{"compound": "KLiTa2O6", "space_group": "R3", "system": "at 6 GPa", "method": "HSE06@PBE", "computed smallest direct gap [eV]": 4.925}
{"compound": "cubic PbMg4SiO8", "space_group": "F-43m", "system": "(111)-plane biaxial strain: +3%", "method": "MACE-MPA-0 (machine-learned potential)", "energy relative to the unstrained cell [meV/atom]": 16.86, "mean in-plane stress, positive in tension [GPa]": 7.711}